DFT results

Formula, System, Method, Remark, log10(k/s⁻¹) from the adsorbed state at 250 °C
amorphous HfO₂ with 6.7×10¹⁴ OH/cm², "reaction O-H* + acetone → O-(acetone·H)*, in-plane cell area 1.19 nm², pressure of the gas 10 Pa", transition-state theory on HSE06-D3(BJ)//r²SCAN+rVV10, r2SCAN+rVV10 missed its lab check on sticking probabilities; a lower path may exist; one patch of a glass that a learned potential made; with estimated vibrations, 1.7